PBEsol predicts that Mn impurity at the Σ9 (114)[1$\bar{1}$0] symmetric tilt grain boundary in face-centered cubic Rh (solute concentration at the boundary of 1 atom/1.23 nm²) (remark: the same calculation in r2SCAN missed its lab check) has a segregation energy from a substitutional site in bulk Rh (negative if bound) (most stable site) of -0.07 eV.